Calculated properties

Formula	Symmetry	System	Theory	Remark	Magnetization M [μ_B/atom]
Zr2FeIn(110) surface	P4/mmm	6.7 Å thick film	HSE06	doubtful	0.15
CaCo4In6	I-42m	(001) surface, 4.8 Å film	HSE06	-	0.58
double perovskite La2ZnRhO6	-	-	SOGGA	-	0.10
MnAgZn(100) surface	P4/nmm	6.9 Å thick film	LDA	doubtful	0.31
NdAgSn	P63mc	-	PBEsol	-	1.08
Hf2Co6B(111) surface	Fm-3m	4.3 Å thick film	r2SCAN	-	0.65
AgCrTe2	R-3m	(11-20) surface, 3.9 Å film	MGGAC	-	0.75
Gd2AgZn	P4/mmm	(110) surface, 5.1 Å film	BEEF-vdW	-	3.69